[r²SCAN+D3(BJ)] Sn2TaBa3O9 (P4/mmm), neutral interstitial Ta, 30-atom supercell: density of states within about 0.4 eV of the Fermi level = 0.069 states/eV per atom
[EV93] Bi2Hf2CdMg (Cmcm): density of states within about 0.4 eV of the Fermi level = 0.476 states/eV per atom
[rSCAN] Al6CuPt (Pmmm): density of states within about 0.4 eV of the Fermi level = 0.305 states/eV per atom
[r2SCAN] BiSn5Y8 (I-4): density of states within about 0.4 eV of the Fermi level = 0.653 states/eV per atom
[HSE06] Nb2AlC MAX phase (P63/mmc), Se substituting for C, 1 in 8: density of states within about 0.4 eV of the Fermi level = 0.330 states/eV per atom
[r2SCAN] Sn3TeSe3 (P2_1/m), neutral missing Se atom (4-fold site), 28-atom supercell: density of states within about 0.4 eV of the Fermi level = 0.313 states/eV per atom
[r²SCAN+rVV10+SOC] Hf5Te4 (I4/m), W substituting for Hf (13-fold site), 1 in 15: density of states within about 0.4 eV of the Fermi level = 0.491 states/eV per atom
[LDA] Ge7Si4C3 (Cm), N substituting for C (site 1 of 3), 1 in 9: density of states within about 0.4 eV of the Fermi level = 0.101 states/eV per atom
[PBEsol] PdCa3Ba (Pm-3m), neutral missing Ba atom, 40-atom supercell: density of states within about 0.4 eV of the Fermi level = 0.897 states/eV per atom
[SOGGA] CaCo6As4 (P-6m2): density of states within about 0.4 eV of the Fermi level = 0.686 states/eV per atom
[PBEsol] Zn3NbZr4 (P4/mmm), Na atom occupying a Zr lattice site (next to 4 Nb, 4 Zn and 6 Zr), 6.25% Na substitution: density of states within about 0.4 eV of the Fermi level = 0.873 states/eV per atom
[AM05] Al11ZnTi4 (P4mm): density of states within about 0.4 eV of the Fermi level = 0.372 states/eV per atom